{"compound": "near-interface W_Ga with added H in a-SiO2/a-InGaZnO4 (model 2)", "system": "z = 6.8 Å into amorphous InGaZnO4, with z = 0 at interface 1", "method": "DFT-HSE06", "remark": "one site in one model; includes a wider rearrangement of the stack; an unsure charge correction; not checked against measurements", "binding energy (positive if bound) relative to interstitial H 5.0 Å into the amorphous InGaZnO4 (Fermi level at the VBM of amorphous InGaZnO4) [eV]": 0.78, "binding energy (positive if bound) relative to interstitial H 5.0 Å into the amorphous InGaZnO4 (Fermi level at the CBM of amorphous InGaZnO4) [eV]": 0.78}